First-principles data

Mg3ZrFe8 (space group R3m) by r²SCAN → resistivity times mean free path along worst axis 17.1 ×10⁻¹⁶ Ω m², spin polarisation of current 70 %
Al<sub>3</sub>CrHf<sub>2</sub> (space group R-3m) by r²SCAN → resistivity times mean free path along worst axis 27.3 ×10⁻¹⁶ Ω m²
In<sub>4</sub>AuPtSr<sub>2</sub> (space group Amm2) by r²SCAN → resistivity times mean free path along worst axis 23.5 ×10⁻¹⁶ Ω m²
AlMoHf<sub>2</sub> (space group P4/mmm) by r²SCAN → resistivity times mean free path along worst axis 21.8 ×10⁻¹⁶ Ω m²
Ca2NiCoO6 (space group I4/m) by r2SCAN+U → resistivity times mean free path along worst axis 50.2 ×10⁻¹⁶ Ω m², spin polarisation of current 100 %
In<sub>2</sub>ZnPt<sub>2</sub>NiZr<sub>3</sub> (space group Amm2) by r²SCAN → resistivity times mean free path along worst axis 155 ×10⁻¹⁶ Ω m²
CoPdAs (space group P4/nmm) by r²SCAN → resistivity times mean free path along worst axis 43.9 ×10⁻¹⁶ Ω m²
Hf<sub>4</sub>YN<sub>6</sub> (space group Cmcm) by r²SCAN → resistivity times mean free path along worst axis 98.9 ×10⁻¹⁶ Ω m²
Sn<sub>4</sub>PtPdLa<sub>2</sub> (space group Amm2) by r²SCAN → resistivity times mean free path along worst axis 33.7 ×10⁻¹⁶ Ω m²
AlW<sub>2</sub>V (space group P4<sub>2</sub>/mmc) by r²SCAN → resistivity times mean free path along worst axis 33.8 ×10⁻¹⁶ Ω m²
SnAu<sub>3</sub>Ba<sub>3</sub> (space group C2/m) by r²SCAN → resistivity times mean free path along worst axis 93.4 ×10⁻¹⁶ Ω m²
GaCu<sub>4</sub>Te<sub>5</sub> (space group R3m) by r2SCAN+rVV10 → resistivity times mean free path along worst axis 56.8 ×10⁻¹⁶ Ω m²
Ti2ZnN (space group R-3m) by r²SCAN → resistivity times mean free path along worst axis 15.3 ×10⁻¹⁶ Ω m²
Au2TeSe (space group Cm) by r2SCAN+rVV10 → resistivity times mean free path along worst axis 146 ×10⁻¹⁶ Ω m²
Nb12Al3Sn (space group Pmmm) by r²SCAN → resistivity times mean free path along worst axis 13.9 ×10⁻¹⁶ Ω m²
Y<sub>3</sub>Ca (space group R-3m) by r²SCAN → resistivity times mean free path along worst axis 33.5 ×10⁻¹⁶ Ω m²
LaMgPd2Ga2 (space group P-3m1) by r²SCAN → resistivity times mean free path along worst axis 18.5 ×10⁻¹⁶ Ω m²
YGeSe (space group I4/mmm) by r²SCAN → resistivity times mean free path along worst axis 259 ×10⁻¹⁶ Ω m²
Sn<sub>3</sub>Rh<sub>2</sub>Zr<sub>3</sub> (space group P-62m) by r²SCAN → resistivity times mean free path along worst axis 25.0 ×10⁻¹⁶ Ω m²
TlLi (space group Cmce) by r²SCAN → resistivity times mean free path along worst axis 29.5 ×10⁻¹⁶ Ω m²
Au<sub>3</sub>Sb (space group Pnma) by r²SCAN → resistivity times mean free path along worst axis 28.0 ×10⁻¹⁶ Ω m²
Zn<sub>5</sub>Ni<sub>4</sub>Ta (space group P4/mmm) by r²SCAN → resistivity times mean free path along worst axis 19.0 ×10⁻¹⁶ Ω m²
CuRh<sub>2</sub>La<sub>4</sub> (space group Cm) by r²SCAN → resistivity times mean free path along worst axis 29.3 ×10⁻¹⁶ Ω m²
Ag3TeS4 (space group I-42m) by r2SCAN+rVV10 → resistivity times mean free path along worst axis 93.0 ×10⁻¹⁶ Ω m²
Ga<sub>8</sub>PdZr<sub>2</sub> (space group P4/mmm) by r²SCAN → resistivity times mean free path along worst axis 31.3 ×10⁻¹⁶ Ω m²
In<sub>2</sub>AuAg<sub>3</sub> (space group Cmmm) by r²SCAN → resistivity times mean free path along worst axis 10.4 ×10⁻¹⁶ Ω m²
Ir<sub>8</sub>Fe (space group I4/mmm) by r²SCAN → resistivity times mean free path along worst axis 8.32 ×10⁻¹⁶ Ω m², spin polarisation of current -11 %
NiGeAsO<sub>6</sub> (space group P-31c) by r2SCAN+U → resistivity times mean free path along worst axis 70.0 ×10⁻¹⁶ Ω m², spin polarisation of current -100 %
ZnIrNb (space group P-62m) by r²SCAN → resistivity times mean free path along worst axis 17.8 ×10⁻¹⁶ Ω m²
Zn<sub>11</sub>Gd<sub>3</sub> (space group Immm) by r²SCAN → resistivity times mean free path along worst axis 21.2 ×10⁻¹⁶ Ω m², spin polarisation of current 5 %
RuAg<sub>2</sub>Sr<sub>2</sub>O<sub>6</sub> (space group C2/m) by r²SCAN → resistivity times mean free path along worst axis 110 ×10⁻¹⁶ Ω m², spin polarisation of current 100 %
Ru<sub>2</sub>TaYb (space group P4/mmm) by r²SCAN → resistivity times mean free path along worst axis 17.6 ×10⁻¹⁶ Ω m², spin polarisation of current 19 %